First-principles data

r²SCAN predicts that tetragonal LaCu$_{6}$P$_{2}$ (P4/mmm, no. 123) has a La 5d orbital occupancy per atom of 2.2, an occupied La 5d band centre relative to E$_{F}$ of -3.19 eV, a La 4f orbital occupancy per atom of 0.2, an occupied La 4f band centre relative to E$_{F}$ of -1.98 eV, a Cu 3d orbital occupancy per atom of 9.8 and an occupied Cu 3d band centre relative to E$_{F}$ of -3.19 eV.
r2SCAN+U predicts that orthorhombic ZnNiO(AsO$_{4}$) (Pnma, no. 62) has a Zn 3d orbital occupancy per atom of 9.9, an occupied Zn 3d band center relative to the valence band maximum of -4.63 eV, a Ni 3d orbital occupancy per atom of 8.0, an occupied Ni 3d band center relative to the valence band maximum of -3.36 eV, an As 4s orbital occupancy per atom of 0.5 and an occupied As 4s band center relative to the valence band maximum of -9.42 eV.
r²SCAN predicts that Ca2Rh3PtAs4 (P-4m2) has an As 4p orbital occupancy per atom of 3.7 and an occupied As 4p band centre relative to E$_{F}$ of -4.33 eV.
r²SCAN gives monoclinic CeAgVO$_{5}$ (C2/c, no. 15) an Ag 4d orbital occupancy per atom of 9.8, an occupied Ag 4d band center relative to the valence band maximum of -1.44 eV, a Ce 5d orbital occupancy per atom of 1.3, an occupied Ce 5d band center relative to the valence band maximum of -3.36 eV, a Ce 4f orbital occupancy per atom of 0.9 and an occupied Ce 4f band center relative to the valence band maximum of -1.70 eV.
r2SCAN+rVV10 predicts that orthorhombic Ba$_{2}$GaGeAs (Pmmn, no. 59) has a Ba 5p orbital occupancy per atom of 6.0, an occupied Ba 5p band centre relative to E$_{F}$ of -13.56 eV, a Ga 4s orbital occupancy per atom of 1.2, an occupied Ga 4s band centre relative to E$_{F}$ of -6.64 eV, a Ga 4p orbital occupancy per atom of 2.2 and a Ge 4s orbital occupancy per atom of 1.5.
r2SCAN+rVV10 predicts that La5YBi6 (C2/m) has a La 5d orbital occupancy per atom of 1.9, a La 4f orbital occupancy per atom of 0.2, an occupied La 4f band centre relative to E$_{F}$ of -1.19 eV, an Y 4d orbital occupancy per atom of 1.8, a Bi 6s orbital occupancy per atom of 1.6 and an occupied Bi 6s band centre relative to E$_{F}$ of -10.30 eV.
r2SCAN+rVV10 predicts that Th4Si2AsSe (I4/mmm) has an As 4s orbital occupancy per atom of 1.4, an occupied As 4s band centre relative to E$_{F}$ of -10.98 eV, an As 4p orbital occupancy per atom of 3.6, an occupied As 4p band centre relative to E$_{F}$ of -3.14 eV, a Se 4p orbital occupancy per atom of 4.3 and an occupied Se 4p band centre relative to E$_{F}$ of -4.85 eV.
r²SCAN predicts that hexagonal TiMnB (P$\bar{6}$2m, no. 189) has a Ti 3d orbital occupancy per atom of 2.9, an occupied Ti 3d band centre relative to E$_{F}$ of -2.12 eV, a Mn 3d orbital occupancy per atom of 5.8, an occupied Mn 3d band centre relative to E$_{F}$ of -2.45 eV, a B 2p orbital occupancy per atom of 2.8 and an occupied B 2p band centre relative to E$_{F}$ of -3.09 eV.
r²SCAN predicts that monoclinic Ta$_{2}$CoP (P2$_{1}$/m, no. 11) has a Ta 5d orbital occupancy per atom of 4.1, an occupied Ta 5d band centre relative to E$_{F}$ of -2.98 eV, a Co 3d orbital occupancy per atom of 7.9, an occupied Co 3d band centre relative to E$_{F}$ of -2.32 eV, a P 3p orbital occupancy per atom of 3.7 and an occupied P 3p band centre relative to E$_{F}$ of -5.56 eV.
r²SCAN predicts that orthorhombic Ba$_{6}$Si$_{5}$N$_{2}$ (Pmmn, no. 59) has a Ba 5p orbital occupancy per atom of 6.0, an occupied Ba 5p band centre relative to E$_{F}$ of -13.79 eV, a Si 3p orbital occupancy per atom of 3.2, an occupied Si 3p band centre relative to E$_{F}$ of -2.16 eV, a N 2p orbital occupancy per atom of 4.5 and an occupied N 2p band centre relative to E$_{F}$ of -3.00 eV.
r2SCAN+rVV10 gives Y3InO (P1) an Y 4d orbital occupancy per atom of 1.8, an occupied Y 4d band centre relative to E$_{F}$ of -1.99 eV, an In 5s orbital occupancy per atom of 1.2, an occupied In 5s band centre relative to E$_{F}$ of -5.75 eV, an In 5p orbital occupancy per atom of 2.6 and an occupied In 5p band centre relative to E$_{F}$ of -1.76 eV.
r2SCAN+rVV10 predicts that monoclinic LiTlPbCl$_{4}$ (P2$_{1}$/m, no. 11) has a Cl 3p orbital occupancy per atom of 5.5 and an occupied Cl 3p band center relative to the valence band maximum of -1.59 eV.